Simulation summary

Task: estimate the r2SCAN result for a neutral Pd vacancy defect in PdNi2La6 in Immm (site 2d at 0.5 0 0.5, Pd-rich).
Answer: unrelaxed formation energy 2.18 eV and change of net moment 0.0 μB